| crystal | case | functional | remark | quadrupole interaction constant C_Q of the ⁷¹Ga nucleus [MHz] |
|---|---|---|---|---|
| InGaZnO₄ with an amorphous structure | Ga atom (bonded to 4 O; 2.80 Å from the defect) at interstitial H (charge -1; as H on metal; nearest metals In at 2.1 Å, In at 2.1 Å, Zn at 2.7 Å, Ga at 2.7 Å and In at 2.7 Å) | LAK on r2SCAN geometries | such values missed their lab check; a learned potential made the glass; usually not the lowest form at this charge | -13.6 |